We ran HSE06 on a pair made of aluminum incorporated on the silicon sublattice and magnesium incorporated on the silicon sublattice in 4H-carborundum (4H polytype, charge 0, spin 3/2, on the hexagonal site of Si and the quasi-cubic site of Si, about Cs symmetry, nucleus: Si with 4 C at 1.86 to 1.89 Å, 3.69 Å from the atom with the most spin, mean of 2 alike) (remark: the isotropic part lacks core polarization) and found that its weakest principal silicon-29 hyperfine coupling is 8.05 MHz, its ²⁹Si principal hyperfine coupling constant (intermediate in magnitude) is 9.27 MHz and its ²⁹Si A-tensor eigenvalue of greatest magnitude is 9.59 MHz.